Calculated properties

Within DFT (r2SCAN), F on O's site next to Na on Mg's site in MgO (Fm-3m) (charge 0) (remark: such values missed their lab check, which had only other elements) is found to have a Mg 2p ΔBE (initial state, defective minus perfect crystal, 4-atom average at 2.4 Å from the defect center) of 0.34 eV and a Mg 2p E$_B$(defective) − E$_B$(pristine) in the initial-state picture for an atom 3.2 Å from the defect centre of 0.34 eV.